Calculated properties

When Ni-site Cu at the [1-10] symmetric tilt Σ3 (112) grain boundary in CsCl-type NiAl (solute at the Ni site with the most free volume, 1 atom per 0.80 nm²) is calculated with DFT (r2SCAN) (remark: not checked against measurements), the solute binding energy relative to a substitutional site in bulk NiAl, negative if bound is 0.02 eV.